{"compound": "second transition state in the aqueous cleavage of the Nb-N bond of NbO(OH)2-NHNbO(OH)2 (a cluster model of the oxidised surface of a nitride of Nb) by H3PO4", "system": "3 further explicit waters, etchant at 1 mol/L, a path on which the metal first binds the new group; at this point: H transfer", "method": "ωB97M-V/SMD//B3LYP-D4", "Nb-N Wiberg bond order (bond to the leaving group)": 0.47, "intrinsic atomic orbital charge on the central Nb [e]": 1.83, "intrinsic atomic orbital charge on the leaving N [e]": -0.95}